When K2MnCl4Br2 [I4/mmm] (-1.2% biaxial strain in the (001) plane) is calculated with r²SCAN, the magnetic moment is 0.33 μB per atom.
When VPtS$_3$Te [No. 156] (at the lattice parameters of SnPtS$_3$Te) is calculated with HISS, the magnetic moment is 0.22 μB per atom.